δ′-Ti2N(110) (No. 141), 4.4 Å film by vdW-DF-cx → electron work function 3.40 eV
monoclinic WMoSi4 (No. 12) by SevenNet-0 (machine-learned potential) → lowest Γ-point phonon frequency excluding acoustic modes (imaginary reported as negative) 78.19 cm-1
rhombohedral B2NP(11-20) (No. 160), 8.7 Å film by HSE06 hybrid DFT → calculated minimum direct energy gap 2.018 eV
rutile-type RhO2(001), 7.7 Å film by PBE+rVV10L (remark: doubtful: it includes the strain energy of another functional's geometry) → E_surf 2.30 J/m2
L12 Fe3Pt(111), 4.2 Å film by GGA-PBEsol → electron work function 4.90 eV
VAsBr (P3m1), sheet, 1 layer by PBE+D3(BJ) → enthalpy of formation -0.22 eV per atom
tetragonal Fe2B(101), 6.4 Å film by optB86b-vdW → magnetization M 1.34 μ_B/atom
hexagonal WNbS2Se2 (No. 187), neutral Nb on the W site (Nb(W)), 24-atom cell, from the pure elements by PBE+D3(BJ) → formation energy -1.04 eV